a dielectric-dependent hybrid+SOC predicts that the β-Al0.25Ga1.75O3/β-AlIn0.5Ga0.5O3 heterojunction, coherently strained to (001)-oriented β-Ga2O3 has an Ec(β-AlIn0.5Ga0.5O3) - Ec(β-Al0.25Ga1.75O3) of -0.0250 eV, a calculated band gap Eg of β-Al0.25Ga1.75O3 of 5.23 eV and a calculated band gap Eg of β-AlIn0.5Ga0.5O3 of 5.14 eV.